Simulation summary

1. Ba6Se3TeS2 (C2/m): DFT (PBEsol) volume 35.1 Å³ per atom
2. Li2AgAsS4 (I-42m): PET-MAD-S 1.6 (machine-learned potential) volume 20.8 Å³ per atom